Computed values

| crystal | space group | method | result | experimental value |
|---|---|---|---|---|
| Mn₂ScWO₆ | No. 1 | r²SCAN+U | calculated band gap 1.59 eV | - |
| Ga₃MoO₆ | No. 11 | r²SCAN+U | density 5.93 g/cm³; energy above competing phases 2 meV/atom | - |
| Bi₉I₂ | No. 11 | r²SCAN+rVV10 | density 8.68 g/cm³; energy above competing phases 12 meV/atom; cohesive energy 2.46 eV/atom; states at Fermi level 0.26 per eV per atom | - |
| selenospinel CuRh₂Se₄ | - | r2SCAN | volume 19.5 Å³ per atom | - |
| KSnF₅ | No. 123 | r²SCAN+rVV10 | bulk modulus 35 GPa | - |
| Na₂Ni₃Se₄ | No. 70 | r²SCAN+rVV10 | energy of formation -0.61 eV per atom | - |
| IrSeBr | No. 164 | r2SCAN | energy of formation -0.37 eV per atom | - |
| sodium magnesium hydride | No. 62 | HSE06 | calculated band gap 4.54 eV | - |
| Cr₃AsS₇ | No. 146 | r2SCAN | energy of formation -0.61 eV per atom | - |
| silicon carbide | No. 61 | r2SCAN | energy of formation -0.21 eV per atom | SiC (β, cubic, F-43m): formation enthalpy -65.3 kJ/mol (298 K) |
| La₂MgAs₂I₂ | No. 166 | PBE | volume 35.0 Å³ per atom | - |
| OsOF₃ | No. 87 | r²SCAN+rVV10 | net moment 0.00 μB per atom | - |
| BiAuS₂ | No. 166 | r²SCAN+rVV10 | net moment 0.00 μB per atom | - |
| KTcCl₃ | No. 15 | r²SCAN+rVV10 | volume 24.6 Å³ per atom | - |
| Cs2MnP2O7 | Cm | HSE06 | volume 20.4 Å³ per atom | - |
| breithauptite (nickel antimonide) | - | r²SCAN+rVV10 | energy of formation -0.27 eV per atom | formation enthalpy -66.2 kJ/mol, or -0.343 eV/atom (γ) |